Calculated properties

When ilmenite-type MnGeO3 (space group R-3, #148) is calculated with HSE06 with independent particles, at long wavelengths, the HSE06 independent-particle birefringence in the long-wavelength limit is 0.019 and the HSE06 independent-particle refractive index in the long-wavelength limit is 1.90. In the lab, MnGeO3 (orthopyroxene (enstatite type), Pbca) shows a refractive index of 1.826 (single crystal, at 589 nm, least principal value). When the (12-32) surface of Dy3Er3Pb2B2 (space group R-3m) is calculated with r²SCAN, the E_surf is 1.43 J m-2. We ran r²SCAN on Ag2HgSiTe4 (space group Pc) and found that its ρ is 6.27 g/cm3, its energy relative to the most stable decomposition products is -8 meV/atom and its cohesive energy (E_coh) is 2.64 eV per atom. When AgIn2MoS2 (space group P-6m2) is calculated with r2SCAN+rVV10, the ρ is 6.63 g/cm3, the energy relative to the most stable decomposition products is 102 meV/atom, the cohesive energy (E_coh) is 3.86 eV per atom and the electronic DOS g(EF) is 0.26 per eV per atom. We ran r²SCAN on Ta3Os (100) (space group Pm-3n, #223) and found that its E_surf is 3.17 J m-2. We ran r²SCAN on SrInGaAs2 (space group P63mc, #186) and found that its B0 is 53 GPa. We ran r²SCAN on PbZr2O2 (space group I4/mmm, #139) and found that its ρ is 8.59 g/cm3, its energy relative to the most stable decomposition products is 106 meV/atom, its cohesive energy (E_coh) is 6.24 eV per atom and its electronic DOS g(EF) is 0.48 per eV per atom. We ran r²SCAN on Pt6HfO8 (211) (space group Fm-3m, #225) and found that its E_surf is 1.36 J m-2. When Hf3BeBN2 (space group R3m, #160) is calculated with r²SCAN, the ρ is 12.20 g/cm3, the energy relative to the most stable decomposition products is -21 meV/atom, the cohesive energy (E_coh) is 6.98 eV per atom and the electronic DOS g(EF) is 0.15 per eV per atom. We ran r2SCAN+rVV10 on CdGe6Te7 (space group R3m, #160) and found that its ρ is 6.35 g/cm3, its energy relative to the most stable decomposition products is 56 meV/atom and its cohesive energy (E_coh) is 3.16 eV per atom. When CsSm5Te8 (space group C2/m, #12) is calculated with HSE06 with spin-orbit coupling where it matters, at 300 K (remark: without spin-orbit coupling), the hole density-of-states effective mass (HSE06) is 0.87 m_e and the n-type DOS effective mass md* at the HSE06 level is 0.72 m_e. When CuNbMo2Se6 (space group Cmc21) is calculated with HSE, the net magnetization is 0.00 Bohr magnetons per atom.